First-principles data

Ba8Pt5 in Amm2, neutral Ba vacancy (9-fold site), 26-atom cell by r2SCAN meta-GGA -> near-Fermi-level density of states (DOS, window half-width ≈ 0.4 eV) 0.593 states/eV per atom
Fe5Pt3 in #65, Pd-on-Pt substitution (next to 8 Fe and 4 Pt), 1-in-12 replacement by r2SCAN meta-GGA -> energy of substitution 0.35 eV